First-principles data

| crystal | system | theory | remark | log10 of the rate constant of the forward reaction in s⁻¹ at 200 °C | log10 of the rate constant of the forward reaction in s⁻¹ at 300 °C | log10 of the rate constant of the forward reaction in s⁻¹ at 400 °C | common logarithm of the rate constant of the back reaction in s⁻¹ per site, at 300 °C and unit coverages |
|---|---|---|---|---|---|---|---|
| reaction HCOOH* → HCO* + OH* on Ir(111) precovered with 2.5 Me-amd per nm² | 1.61 nm² cell, Me-amd: N,N'-dimethylacetamidinate | harmonic transition-state theory on optB88-vdW//rev-vdW-DF2 | the same calculation in rev-vdW-DF2 missed its lab check on clean surfaces' barriers | 5.6 | 6.4 | 7.0 | 9.3 |
| scission of surface-bound CH3CH(CH3)NC(C)NCH(CH3)CH3 into surface-bound CH3CH(CH3)NCC and CH3CH(CH3)N on the Co/Si termination of CoSi2(110) | - | harmonic transition-state theory on RPBE//rev-vdW-DF2 | - | 6.6 | 7.8 | 8.6 | 5.0 |